Compound  Case  Theory  Remark  Arrhenius activation energy of molecular desorption at 250 °C [eV]  Base-10 logarithm of the rate constant for desorption of the intact molecule in s⁻¹ at 150 °C  Base-10 logarithm of the rate constant for desorption of the intact molecule in s⁻¹ at 250 °C  Base-10 logarithm of the rate constant for desorption of the intact molecule in s⁻¹ at 350 °C
model SiOCH: methylated a-SiO2, 2.8 Si-CH3 nm⁻², 1.4 OH nm⁻²  tris(dimethylamino)(methyl)silane adsorbed, 1.45 nm² supercell  transition-state theory on rev-vdW-DF2//r2SCAN+rVV10  not checked against measurements; one patch of a glass that a learned potential made; the slab may have a lower form  0.73  9.7  11.4  12.5